crystal  symmetry  case  method  calculated band gap [eV]  lab value
MgSc3S  Cmcm  -  r²SCAN  0.00  -
Ga4BN4As  R3m  -  LDA  0.00  -
Mg3In2O6  R3m  -  LDA  1.31  -
Mg2SiO4  P-3m1  -  HSE06  6.63  Mg2SiO4 (forsterite, Pnma): band gap = 8.7 eV (300 K, normal-incidence specular reflectance)
Sc3C2  P-3m1  -  HSE06  0.00  -
ordered Cd0.2Hg0.6Zn0.2Te  R3m  -  r²SCAN  0.00  -
NiAs-type MgTe  P6_3/mmc  -  HSE06+D3  1.46  MgTe (phase not stated): band gap = 3.5 eV (approximate value)
Y5ScNi2Zn4  C2/m  +2% equibiaxial strain in (001)  HSE06  0.00  -